Computed values

formula & method & remark & log₁₀ of the upper limit on doping in cm⁻³ \\
\hline
Si:B,Sb grown at 850 °C with [B] = 10^19.8 cm⁻³ and [Sb] = 10^18.4 cm⁻³ & VASP (PBEsol) & in holes, at the solubility limit & 19.57 \\
SnSe (dopant: Na, doping density: 10^19.5/cm³, growth: 500 °C at anion share 1) & VASP (PBEsol with hybrid band edges) & in holes, at the solubility limit & 20.05 \\
GaSb (dopant: Be, doping density: 10^16.5/cm³, growth: 700 °C at anion share 1) & VASP (PBEsol with hybrid band edges) & in holes, at the solubility limit & 20.13 \\
WS$_{2}$ (dopant: Nb, doping density: 10^20.7/cm³, growth: 1100 °C at anion share 0.8) & VASP (PBEsol) & in holes, at the solubility limit & 20.93 \\
zinc-doped GaAs with a dopant concentration of 10^18.3 cm⁻³, annealed at 625 °C after growth at 800 °C, an anion share of 0.9 and a hydrogen partial pressure of 10^−1.5 bar & VASP (PBEsol) & in holes, at the solubility limit & 20.73 \\
indium-doped SnO with a dopant concentration of 10^20.1 cm⁻³, annealed at 275 °C after growth at 400 °C, an anion share of 1 and a hydrogen partial pressure of 10^−2.5 bar & VASP (PBEsol with hybrid band edges) & hydrogen from H2 or its compound with the anion, whichever gives it the lower chemical potential; in holes, at the solubility limit & 18.55 \\
Ge:Ga ([Ga] = 10^20.17 cm⁻³) grown at 900 °C & VASP (PBEsol with hybrid band edges) & in holes, at the solubility limit & 20.67 \\
SiC (polytype 4H, dopant Al, dopant concentration 10^18.4/cm³, growth temp. 2150 °C, anion share 1) & our DFT code (r²SCAN) & in holes, at the solubility limit & 20.61 \\
WS2, doped with 10^18 cm⁻³ As and 10^19.3 cm⁻³ Cl, grown at 650 °C with anion share 0.3 & our DFT code (r²SCAN) & in holes, at the solubility limit & 0.6634 \\
CuInSe2, doped with 10^18 cm⁻³ Zn, grown at 950 °C with anion share 0.8 and copper share 0.8 & VASP (PBEsol) & in holes, at the solubility limit & 20.91 \\
BAs (dopant: Be, doping density: 10^20.4/cm³, growth: 725 °C at anion share 0.6) & VASP (PBEsol) & in holes, at the solubility limit & 19.50 \\
MoS$_{2}$ (dopant: Nb, doping density: 10^20.6/cm³, growth: 1100 °C at anion share 0.76) & VASP (PBEsol with hybrid band edges) & in holes, at the solubility limit & 20.08 \\
CdTe (dopant: Li, doping density: 10^18.3/cm³, growth: 1000 °C at anion share 0.3) & HSE (33% exchange) defect energies with mass action & in holes, at the solubility limit & 17.44 \\
GaSb–10% AlSb solid solution with 10^18.5 cm⁻³ Cd doping, grown at 525 °C (anion share 0.2) & VASP (PBEsol) & in holes, at the solubility limit & 19.96 \\
GaSe (dopant: Zn, doping density: 10^16.55/cm³, growth: 550 °C at anion share 1) & VASP (PBEsol with hybrid band edges) & in holes, at the solubility limit & 15.44 \\
SnS (dopant: Na, doping density: 10^19.45/cm³, growth: 420 °C at anion share 1) & HSE (33% exact exchange) defect energies in mass action & in holes, at the solubility limit & 19.52 \\
GaP, doped with 10^17 cm⁻³ Zn, grown at 900 °C with anion share 0.6 & VASP (PBEsol with hybrid band edges) & in holes, at the solubility limit & 19.29 \\
SnS (dopant: Tl, doping density: 10^18.53/cm³, growth: 400 °C at anion share 1) & HSE (33% exact exchange) defect energies in mass action & in holes, at the solubility limit & 19.38 \\
cubic (3C) SiC with aluminum doping of 10^17.5 cm⁻³, annealed at 1200 °C after growth at 1800 °C, an anion share of 0.5 and a hydrogen pressure of 10^−1 bar & VASP (PBEsol with hybrid band edges) & hydrogen from H2 or its compound with the anion, whichever gives it the lower chemical potential; in holes, at the solubility limit & 19.62 \\
CdTe, doped with 10^17.75 cm⁻³ As, grown at 1000 °C with anion share 0.2 & VASP (PBEsol) & in holes, at the solubility limit & 19.98 \\
4H-SiC with aluminum and tin doping concentrations of 10^20.5 and 10^17.2 cm^-3, respectively, grown at 1950 °C, an anion share of 0.4 and a hydrogen pressure of 10^−1 bar & VASP (PBEsol with hybrid band edges) & hydrogen from H2 or its compound with the anion, whichever gives it the lower chemical potential; in holes, at the solubility limit & 17.09 \\
350 °C-annealed GaSb with an AlSb content of 40% and germanium doping of 10^19.1 cm⁻³ (growth conditions: 520 °C, anion share 0, 10^−3 bar hydrogen) & VASP (PBEsol) & in holes, at the solubility limit & 20.38 \\
CuAlO2, doped with 10^20.66 cm⁻³ Mg, grown at 1100 °C with anion share 0.6 and copper share 1 and 10^−4 bar of hydrogen, annealed at 775 °C & our DFT code (r²SCAN) & hydrogen from H2 or its compound with the anion, whichever gives it the lower chemical potential; in holes, at the solubility limit & 20.66 \\
zinc-doped GaAs with a dopant concentration of 10^18.1 cm⁻³, annealed at 500 °C after growth at 750 °C, an anion share of 0.2 and a hydrogen partial pressure of 10^−2 bar & VASP (PBEsol with hybrid band edges) & in holes, at the solubility limit & 19.35 \\
ZnTe, doped with 10^16.8 cm⁻³ P, grown at 1000 °C with anion share 0.5 and 10^0 bar of hydrogen, annealed at 400 °C & VASP (PBEsol with hybrid band edges) & in holes, at the solubility limit & 19.15 \\
Si, doped with 10^18 cm⁻³ Al, grown at 1000 °C & VASP (PBEsol with hybrid band edges) & in holes, at the solubility limit & 19.16 \\
WSe2, doped with 10^20.3 cm⁻³ Nb, grown at 1100 °C with anion share 0.65 & our DFT code (r²SCAN) & in holes, at the solubility limit & 21.08 \\
BP, doped with 10^19.1 cm⁻³ Be, grown at 1100 °C with anion share 0.45 & VASP (PBEsol with hybrid band edges) & in holes, at the solubility limit & 18.71 \\
BP with 40% BAs, doped with 10^16.8 cm⁻³ Ge, grown at 850 °C with anion share 0 and 10^−3 bar of hydrogen, annealed at 575 °C & HSE06 (33% exact exchange in cubic BN) defect energies in mass action & in holes, at the solubility limit & 17.15 \\
cubic BN crystal with 10^18.5 beryllium atoms per cubic centimeter, grown at a temperature of 850 °C and an anion share of 1 & our DFT code (r²SCAN) & in holes, at the solubility limit & 17.01 \\
BP (dopant: Si, doping density: 10^20.1/cm³, growth: 1100 °C at anion share 0) & our DFT code (r²SCAN) & in holes, at the solubility limit & 19.48 \\
CuAlO2 with 50% CuGaO2, doped with 10^20.7 cm⁻³ Mg, grown at 1050 °C with anion share 0.6 and copper share 1 and 10^0 bar of hydrogen, annealed at 500 °C & our DFT code (r²SCAN) & hydrogen from H2 or its compound with the anion, whichever gives it the lower chemical potential; in holes, at the solubility limit & 21.00 \\